Calculations on the nearest metal to an H on metal at interstitial H (charge -1) in amorphous InGaZnO4 (a-InGaZnO4) with LAK on r²SCAN geometries (remark: such values missed their lab check; a learned potential made the glass; some sites include a lasting rearrangement of the glass; most sites probably have a lower form) yield a size of the quadrupole coupling C_Q of ⁶⁷Zn (mean over 30 sites where that is Zn) of 20.1 MHz, a size of the quadrupole coupling C_Q of ⁶⁷Zn (lowest of 30 sites where that is Zn) of 10.0 MHz, a size of the quadrupole coupling C_Q of ⁶⁷Zn (highest of 30 sites where that is Zn) of 35.9 MHz, a scatter (1σ) of the size of the quadrupole coupling C_Q of ⁶⁷Zn (over 30 sites where that is Zn) of 6.7 MHz, a size of the quadrupole coupling C_Q of ⁶⁷Zn (mean over the 18 sites where it's bonded to 3 O and 1 H) of 21.7 MHz and a size of the quadrupole coupling C_Q of ⁶⁷Zn (mean over the 12 sites where it's bonded to 4 O and 1 H) of 17.8 MHz.

With r2SCAN, we obtain for a metal with a share of the trapped electrons at an O vacancy holding one H (charge -1; with two electrons trapped on metals) in amorphous phase of In-Ga-Zn-O with 1:1:4 cation stoichiometry (remark: such values missed their lab check; a learned potential made the glass; most sites may ionize in a larger cell; some sites include a lasting rearrangement of the glass; most sites are probably less stable than at charge +1) a size of the quadrupole coupling C_Q of ⁶⁷Zn (mean over 10 sites where that is Zn) of 25.9 MHz, a size of the quadrupole coupling C_Q of ⁶⁷Zn (lowest of 10 sites where that is Zn) of 11.5 MHz, a size of the quadrupole coupling C_Q of ⁶⁷Zn (highest of 10 sites where that is Zn) of 43.6 MHz, a scatter (1σ) of the size of the quadrupole coupling C_Q of ⁶⁷Zn (over 10 sites where that is Zn) of 13.1 MHz, a size of the quadrupole coupling C_Q of ⁶⁷Zn (mean over the 3 sites where it's bonded to 2 O) of 40.4 MHz and a size of the quadrupole coupling C_Q of ⁶⁷Zn (mean over the 6 sites where it's bonded to 3 O) of 20.2 MHz.

Calculations on a metal with a share of the trapped electrons at interstitial H (charge -1; with two electrons trapped on metals) in a-In-Zn-O (cation ratio In:Zn = 1:3) with r2SCAN (remark: such values missed their lab check; a learned potential made the glass; most sites may ionize in a larger cell; some sites include a lasting rearrangement of the glass; most sites are probably less stable than at charge +1) yield a size of the quadrupole coupling C_Q of ⁶⁷Zn (mean over 9 sites where that is Zn) of 19.1 MHz, a size of the quadrupole coupling C_Q of ⁶⁷Zn (lowest of 9 sites where that is Zn) of 10.6 MHz, a size of the quadrupole coupling C_Q of ⁶⁷Zn (highest of 9 sites where that is Zn) of 34.5 MHz and a scatter (1σ) of the size of the quadrupole coupling C_Q of ⁶⁷Zn (over 9 sites where that is Zn) of 8.1 MHz.

With HSE06 on r²SCAN geometries, we obtain for the metal atom (of those within 4 Å) whose 1s level changes most at interstitial H (charge +1) in amorphous phase of In-Ga-Zn-O with 5:1:6 cation stoichiometry (remark: such values missed their lab check; a learned potential made the glass; some sites include a lasting rearrangement of the glass) a size of the quadrupole coupling C_Q of ⁶⁷Zn (mean over 8 sites where that is Zn) of 22.5 MHz, a size of the quadrupole coupling C_Q of ⁶⁷Zn (lowest of 8 sites where that is Zn) of 13.6 MHz, a size of the quadrupole coupling C_Q of ⁶⁷Zn (highest of 8 sites where that is Zn) of 31.7 MHz and a scatter (1σ) of the size of the quadrupole coupling C_Q of ⁶⁷Zn (over 8 sites where that is Zn) of 6.5 MHz.